Crystal & System & Method & Remark & Result \\
\hline
SrNbO$_{3}$/t-PbZr$_{0.5}$Ti$_{0.5}$O$_{3}$ (P4mm)/SrNbO$_{3}$ (001) junction with NbO$_{2}$-terminated electrodes at zero bias (short circuit) & 17 cation planes thick, ending in PbO, ordered alloy, cubic perovskite SrNbO3 strained to fit the film, abrupt single-domain model, at the interface that the polarization points toward & r2SCAN+rVV10 & not checked against measurements & areal density of contacts from the film's O to the electrode's Nb 6.3 per nm²; shortest length of contacts from the film's O to the electrode's Nb 2.06 Å; mean length of contacts from the film's O to the electrode's Nb 2.09 Å; areal density of contacts from the film's Pb to the electrode's Nb 25.2 per nm²; shortest length of contacts from the film's Pb to the electrode's Nb 3.48 Å; mean length of contacts from the film's Pb to the electrode's Nb 3.50 Å \\
SrNbO$_{3}$/t-KNbO$_{3}$ (P4mm)/SrNbO$_{3}$ (001) junction with NbO$_{2}$-terminated electrodes at zero bias (short circuit) & 17 cation planes thick, ending in KO, cubic perovskite SrNbO3 strained to fit the film, abrupt single-domain model, polarity named as it started, at the interface that the polarization points toward & r2SCAN+rVV10 & not checked against measurements; the film lost most of its polarization as it relaxed & areal density of contacts from the film's O to the electrode's Nb 6.3 per nm²; shortest length of contacts from the film's O to the electrode's Nb 1.85 Å; mean length of contacts from the film's O to the electrode's Nb 1.85 Å; areal density of contacts from the film's K to the electrode's O 25.4 per nm²; shortest length of contacts from the film's K to the electrode's O 3.03 Å; mean length of contacts from the film's K to the electrode's O 3.03 Å \\